DFT results

With DFT (r2SCAN), we obtain for Sc2BiSe [R3m] a ħω_p (intraband, unscreened) of 2.78 eV, a lowest of the three principal unscreened plasma energies of 1.77 eV, a lowest plasmon frequency of 16.29 eV, an onset of interband transitions of 0.42 eV, a percentage of solar radiation absorbed by an opaque slab of 54 % and a visible light transmission (VLT) through a 10 nm film of 30 %.

With DFT (r2SCAN), we obtain for orthorhombic Ti2NiRh5 [Pbam, No. 55] a ħω_p (intraband, unscreened) of 4.70 eV, a lowest of the three principal unscreened plasma energies of 4.33 eV, a lowest plasmon frequency of 9.89 eV, a percentage of solar radiation absorbed by an opaque slab of 34 %, a visible light transmission (VLT) through a 10 nm film of 9 % and a spectral extent of optical hyperbolicity of 0.00 eV.

Calculations on rhombohedral Ti3N2 [R-3c, No. 167] with DFT (r2SCAN) yield a ħω_p (intraband, unscreened) of 2.93 eV, a lowest of the three principal unscreened plasma energies of 2.67 eV, a lowest plasmon frequency of 13.44 eV, a percentage of solar radiation absorbed by an opaque slab of 46 %, a visible light transmission (VLT) through a 10 nm film of 26 % and a spectral extent of optical hyperbolicity of 0.00 eV.

Calculations on orthorhombic HfNb2As [Cmcm, No. 63] with DFT (r2SCAN) yield a ħω_p (intraband, unscreened) of 3.67 eV, a lowest of the three principal unscreened plasma energies of 3.53 eV, a lowest plasmon frequency of 20.09 eV, a percentage of solar radiation absorbed by an opaque slab of 46 %, a visible light transmission (VLT) through a 10 nm film of 21 % and a spectral extent of optical hyperbolicity of 0.00 eV.

With DFT (r2SCAN), we obtain for Mg3Cu2Zn [P4/mmm] a ħω_p (intraband, unscreened) of 8.13 eV, a lowest of the three principal unscreened plasma energies of 7.98 eV, a lowest plasmon frequency of 12.00 eV, a plasmonic quality factor −ε1/ε2 at 633 nm of 2.1, a percentage of solar radiation absorbed by an opaque slab of 16 % and a visible light transmission (VLT) through a 10 nm film of 22 %.

With r2SCAN+rVV10, we obtain for monoclinic Sc6SnSb5 [C2/m, No. 12] a ħω_p (intraband, unscreened) of 2.97 eV, a lowest plasmon frequency of 15.49 eV, a percentage of solar radiation absorbed by an opaque slab of 54 %, a visible light transmission (VLT) through a 10 nm film of 32 %, a spectral extent of optical hyperbolicity of 0.00 eV and a mean ε2 over 800–2500 nm (interband only, no Drude term) of 19.

Calculations on ErMoB3 [P21/m] with DFT (r2SCAN) yield a ħω_p (intraband, unscreened) of 3.48 eV, a lowest of the three principal unscreened plasma energies of 3.09 eV, a lowest plasmon frequency of 20.12 eV, a percentage of solar radiation absorbed by an opaque slab of 47 %, a visible light transmission (VLT) through a 10 nm film of 26 % and a spectral extent of optical hyperbolicity of 0.00 eV.

Calculations on orthorhombic Ti3PO [Cmcm, No. 63] with DFT (r2SCAN) yield a ħω_p (intraband, unscreened) of 3.36 eV, a lowest of the three principal unscreened plasma energies of 2.36 eV, a lowest plasmon frequency of 7.09 eV, a plasmonic quality factor −ε1/ε2 at 633 nm of 0.04, a percentage of solar radiation absorbed by an opaque slab of 41 % and a visible light transmission (VLT) through a 10 nm film of 21 %.